Calculations on H_{i}^{0} in Ir3SnO8 [No. 10] (24 atoms per supercell) with r²SCAN yield a density of states within about 0.4 eV of the Fermi level of 0.354 states/eV per atom. With PBE+D3(BJ), we obtain for a neutral Se vacancy (site 1 of 4) in Sn3GeSe8 [C2/m] (24-atom cell) a density of states within about 0.4 eV of the Fermi level of 0.218 states/eV per atom. With GGA-PBE, we obtain for AlB2-type NbB2 a density of states within about 0.4 eV of the Fermi level of 0.342 states/eV per atom and a highest zone-centre vibration of the computed cell of 772.0 cm⁻¹. Calculations on Sc_{Ti} in FeB-type TiB (1 of 16 replaced) with GGA-PBEsol yield a density of states within about 0.4 eV of the Fermi level of 0.550 states/eV per atom. Calculations on Mo3B2 [P4/mbm] with GGA-PBEsol yield a density of states within about 0.4 eV of the Fermi level of 0.544 states/eV per atom. With LDA, we obtain for PdNi3Si4 [Pm] a density of states within about 0.4 eV of the Fermi level of 0.287 states/eV per atom. Calculations on W3MoTe7Se [No. 6] with LDA yield a density of states within about 0.4 eV of the Fermi level of 0.314 states/eV per atom. Calculations on N_{i}^{0} in Ta6C2N [No. 149] (27 atoms per supercell) with optB88-vdW yield a density of states within about 0.4 eV of the Fermi level of 0.379 states/eV per atom. Calculations on MoNbS2Se2 [No. 187] with vdW-DF-C09 yield a density of states within about 0.4 eV of the Fermi level of 0.403 states/eV per atom. In the lab, MnHg (Pm-3m) shows an ordered moment of 3.9 μB (for Mn, neutron diffraction). With r²SCAN, we obtain for CsCl-type MnHg a density of states within about 0.4 eV of the Fermi level of 0.460 states/eV per atom and a largest spin moment on one atom of 4.220 μB. With GGA-PBE, we obtain for V_{Au}^{0} (8-fold site) in InAu2BiSb2 [No. 160] (24 atoms per supercell) a density of states within about 0.4 eV of the Fermi level of 0.455 states/eV per atom. Calculations on Ge_{Si} (site 3 of 4) in TiTaSi4 [No. 38] (5% Ge doping) with GGA-PBEsol yield a density of states within about 0.4 eV of the Fermi level of 0.408 states/eV per atom. Calculations on Ta2NbW5C2N6 [No. 107] with GGA-PBE yield a density of states within about 0.4 eV of the Fermi level of 0.400 states/eV per atom. Calculations on C_{B} (site 3 of 3) in hP12-WB2 [No. 194] (1 of 32 replaced) with r²SCAN yield a density of states within about 0.4 eV of the Fermi level of 0.269 states/eV per atom. With LDA, we obtain for Zn2Al3 [P-1] a density of states within about 0.4 eV of the Fermi level of 0.348 states/eV per atom. Calculations on Ge substituting for Sb (next to 1 B and 3 Ga) in GaBSb2 [R3m] (7.14% Ge) with r²SCAN yield a density of states within about 0.4 eV of the Fermi level of 0.101 states/eV per atom. Calculations on PtPdGeSi [No. 31] with LDA yield a density of states within about 0.4 eV of the Fermi level of 0.277 states/eV per atom. With r²SCAN, we obtain for V_{N}^{0} in Ti2CN [No. 166] (28 atoms per supercell) a density of states within about 0.4 eV of the Fermi level of 0.291 states/eV per atom. Calculations on IrPt [R-3m] with optB88-vdW yield a density of states within about 0.4 eV of the Fermi level of 1.317 states/eV per atom. Calculations on N_{i}^{0} in Mo [No. 229] (32 atoms per supercell) with r2SCAN+D3(BJ)-ATM yield a density of states within about 0.4 eV of the Fermi level of 0.637 states/eV per atom. With GGA-PBE, we obtain for a neutral Ta vacancy in TaNb2C3 [P2/m] (24-atom cell) a density of states within about 0.4 eV of the Fermi level of 0.318 states/eV per atom. Calculations on Hf4TiCrC2N4 [No. 38] with GGA-PBEsol yield a density of states within about 0.4 eV of the Fermi level of 0.301 states/eV per atom, a spin polarisation near the Fermi level of 4.47 %, a largest spin moment on one atom of 2.461 μB and an energy of mixing from Hf2TiCN2 and Hf2CrCN2 in the I4mm structure of 3.300 meV/atom. Calculations on Ta_{W} (site 2 of 4) in W4Re3 [No. 107] (25% Ta doping) with vdW-DF-cx yield a density of states within about 0.4 eV of the Fermi level of 0.750 states/eV per atom. Calculations on PtPdTe4 [No. 164] with GGA-PBEsol yield a density of states within about 0.4 eV of the Fermi level of 0.440 states/eV per atom.